According to r²SCAN+rVV10, a cubic YP (100)/cubic CeO₂ (110) junction has a shortest distance across of 2.18 Å and an interface dipole of 0.66 eV. At the r²SCAN+rVV10 level, a cubic Ti₂C (100)/tetragonal CaHCl (001) junction shows a shortest distance across of 2.66 Å and an interface dipole of 0.73 eV. At the r²SCAN+rVV10 level, a cubic TiC (100)/pyrite-type RuTe₂ (100) junction shows a shortest distance across of 2.22 Å and an interface dipole of -0.01 eV. According to r²SCAN+rVV10, a rhombohedral PdCoO₂ (0001)/trigonal CaCd₂P₂ (0001) junction has a shortest distance across of 2.35 Å and an interface dipole of 1.50 eV. At the r²SCAN+rVV10 level, a tetragonal TiGa₃ (112)/pyrochlore Gd₂Ti₂O₇ (100) junction shows a shortest distance across of 1.84 Å and an interface dipole of 0.27 eV. At the r²SCAN+rVV10 level, P6222 CrSi2(10-10) on Fd-3m La2Hf2O7(110) shows a shortest distance across of 1.70 Å. According to r²SCAN+rVV10, a hexagonal Ti (0001)/cubic MgS (100) junction has a shortest distance across of 2.61 Å and an interface dipole of 2.41 eV. At the r²SCAN+rVV10 level, a tetragonal Ta₂B (001)/tetragonal PrOBr (001) junction shows a shortest distance across of 2.90 Å and an interface dipole of 1.54 eV. According to r²SCAN+rVV10, Pm-3n Nb3Te(110) on Pnnm PtO2(010) has a shortest distance across of 1.89 Å and an interface dipole of -3.58 eV. At the r²SCAN+rVV10 level, a hcp Er (0001)/hexagonal BeO (0001)A junction shows a shortest distance across of 2.20 Å and an interface dipole of -0.25 eV. According to r²SCAN+rVV10, Fm-3m TbAs(100) on P4/nmm BaZrN2(001) has a shortest distance across of 2.63 Å and an interface dipole of 3.12 eV. At the r²SCAN+rVV10 level, a cubic V₃Sn (100)/rhombohedral Al₂O₃ (011̄2) junction shows a shortest distance across of 2.05 Å and an interface dipole of 0.79 eV.